Calculated properties

## LiSrGa (space group I4/mmm)
DFT (r2SCAN) results
distance between nearest gallium atoms: 2.58 Å
Li–Ga nearest-neighbor distance: 2.70 Å
Sr–Ga nearest-neighbor distance: 3.34 Å